Simulation summary

DFT-r2SCAN gives Fe2Co in I4/mmm a r2SCAN saturation magnetization μ_0M_s of 2.50 T.

DFT-r2SCAN predicts that TaSiO4 in P-1 has a net magnetic moment μ of 0.00 μB per atom.

PBE0 predicts that aluminum orthoborate (AlBO<sub>3</sub>) in C2/c has a computed direct band gap of 9.65 eV, a crystallographic density D<sub>x</sub> of 3.82 g/cm^3 and an E<sub>compound</sub> − E<sub>competing</sub> phases of 61 meV per atom.

DFT-HSE06 gives zinc blende manganese telluride a computed band gap of 2.83 eV. As measured, MnTe (zincblende, F-43m) has a band gap of 3.2 eV (film).